We ran rigid-ion Morse (force field) on Ca4SrO5 (I4/m) and found that its incompressibility is 108 GPa.

We ran HISS+SOC on SrPbSb2O4Cl2 (Amm2) and found that its incompressibility is 55 GPa.